Computed values

[PBE+D3(BJ)] monoclinic TiSnS4 (space group C2/m, No. 12), nanosheet, 1-layer-thick film: electron affinity = 6.28 eV
[PBEsol] tetragonal CoCuAl2 (space group P4/mmm, No. 123), Si-on-Al substitution, 1/16 substitution (remark: doubtful: the cells may be in different spin or electronic states, so their differences needn't come from the stated change): substitution energy = 0.24 eV